Simulation summary

| Formula | Space group | System | Method | Result |
|---|---|---|---|---|
| α-CaF₂ | - | ε_biax = -3% in the (001) plane, all other strains zero | GGA-PBEsol | average nearest-neighbor distance ⟨dNN⟩ 2.303 angstrom; shortest F–neighbor distance in the first coordination shell 2.303 angstrom; largest F–ligand distance in the first coordination shell 2.303 angstrom |
| MoO₉W₂ | Cmmm, orthorhombic | shear strain of +2.25% between the [001] and [100] directions | GGA-PBEsol | average nearest-neighbor distance ⟨dNN⟩ 1.898 angstrom; shortest O–neighbor distance in the first coordination shell 1.895 angstrom; largest O–ligand distance in the first coordination shell 1.904 angstrom |
| ordered W₀.₅Mo₀.₅Se₂ | Pmma, orthorhombic | ε_biax = +3% in the (100) plane, all other strains zero | PBE+D3(BJ) | average nearest-neighbor distance ⟨dNN⟩ 2.551 angstrom; shortest W–neighbor distance in the first coordination shell 2.548 angstrom; largest W–ligand distance in the first coordination shell 2.555 angstrom |
| HgMg₂SeTe₂ | P3m1, trigonal | lattice parameters set to Cd₂HgSeTe₂ values | GGA-PBEsol | average nearest-neighbor distance ⟨dNN⟩ 2.737 angstrom; mean distance d_avg of the 4 nearest atoms from the Mg site 2.757 angstrom |